DFT results

r²SCAN predicts that NiZrAs (Pnma, No. 62) has a density of 8.13 g/cm³, a formation energy ΔE_cp relative to the most competing phases of 2 meV/atom, an E_coh per atom of 5.36 eV/atom and a DOS at the Fermi level of 0.44 per eV per atom.

r²SCAN gives AgLi4F5 (C2/m, No. 12) a density of 3.92 g/cm³, a formation energy ΔE_cp relative to the most competing phases of 50 meV/atom and an E_coh per atom of 4.07 eV/atom.

r²SCAN gives Zn2ThC2 (P-3m1, No. 164) a density of 9.01 g/cm³ and an E_coh per atom of 4.80 eV/atom.

r²SCAN predicts that MoZr4Sb (P-3m1, No. 164) has a density of 7.70 g/cm³, a formation energy ΔE_cp relative to the most competing phases of 342 meV/atom, an E_coh per atom of 5.23 eV/atom and a DOS at the Fermi level of 0.78 per eV per atom.

r²SCAN predicts that BaPbC2O6 (Pmm2, No. 25) has a density of 5.85 g/cm³, a formation energy ΔE_cp relative to the most competing phases of 61 meV/atom and an E_coh per atom of 5.62 eV/atom.

r2SCAN+rVV10 predicts that MoGeAs (C2/m, No. 12) has a density of 8.07 g/cm³, a formation energy ΔE_cp relative to the most competing phases of 51 meV/atom, an E_coh per atom of 4.56 eV/atom and a DOS at the Fermi level of 0.11 per eV per atom.

r2SCAN+D4 predicts that WOCl4 (P4) has a density of 3.38 g/cm³ and a formation energy ΔE_cp relative to the most competing phases of 23 meV/atom. In the lab, WOCl4 (tetragonal, I4) shows a density of 3.95 g/cm³.

r2SCAN+rVV10 gives Nb2ThGe2C (P4/mmm, No. 123) a density of 8.99 g/cm³, a formation energy ΔE_cp relative to the most competing phases of 83 meV/atom, an E_coh per atom of 6.61 eV/atom and a DOS at the Fermi level of 0.63 per eV per atom.

r2SCAN+rVV10 gives Pb3KSbTe5 (C2/m, No. 12) a density of 6.77 g/cm³, a formation energy ΔE_cp relative to the most competing phases of 14 meV/atom and an E_coh per atom of 3.08 eV/atom.

r2SCAN+rVV10 predicts that PdTl2Se2 (Immm, No. 71) has a density of 8.66 g/cm³, a formation energy ΔE_cp relative to the most competing phases of 17 meV/atom, an E_coh per atom of 3.33 eV/atom and a DOS at the Fermi level of 0.11 per eV per atom.

r²SCAN predicts that Cu4KP2 (Cmmm, No. 65) has a density of 4.84 g/cm³, an E_coh per atom of 3.54 eV/atom and a DOS at the Fermi level of 0.342 per eV per atom.

r2SCAN+rVV10 predicts that Ag2HgI4 (I-4) has a density of 6.03 g/cm³, a formation energy ΔE_cp relative to the most competing phases of 5 meV/atom and an E_coh per atom of 2.13 eV/atom. In the lab, it shows a density of 5.93 g/cm³.